Calculated properties

1. monoclinic MoRhYO6 (space group P21/c, #14): DFT-r2SCAN magnetic moment 0.00 μB/atom
2. hexagonal GaAsO3 (space group P6322, #182): r2SCAN+rVV10 ρ 4.90 g/cm^3, decomposition energy ΔE_d (compound minus competing phases) 28 meV per atom, cohesive energy 4.62 eV/atom
3. Li2SrRuSi (space group P4/nmm), (001) surface, another cut: DFT-r2SCAN surface energy 0.45 J m-2
4. orthorhombic W3Y2O12: DFT-r2SCAN computed band gap 5.10 eV